First-principles data

binary-encounter-Bethe (BEB) theory on G0W0 levels//ωB97X-D3(BJ) predicts that gaseous Al(OH) (name: hydroxoaluminium) (remark: not checked against measurements) has a position of the maximum in the electron ionisation cross-section of 61 eV. r2SCAN meta-GGA gives an O atom (bonded to 3 Ga at 1.87 to 2.15 Å) in amorphous In-Ga-O with In:Ga = 1:2 (defect-free quenched configuration #7) (remark: such values missed their lab check; a learned potential made the glass) a ¹⁷O quadrupolar coupling constant C_Q of 4.40 MHz and a quadrupolar asymmetry parameter η_Q of 0.89.